With at 0 K, the Pockels tensor, we obtain for KCaI3 [Cmcm] a max. clamped EO coefficient r$_{ij}$ of 0.00 pm/V, a constant-strain n³r normalised by the permittivity along the field for the most favourable direction of 0.00 pm/V and a maximum n³r (clamped) of 0.00 pm/V.